[DFT-PBE] monoclinic As3Br2ClMn2P2 (Cm) (remark: doubtful: it includes the strain energy of another functional's geometry): energy of mixing from Mn2P2As3Cl3 and Mn2P2As3Br3 in the P31m structure = -0.405 meV/atom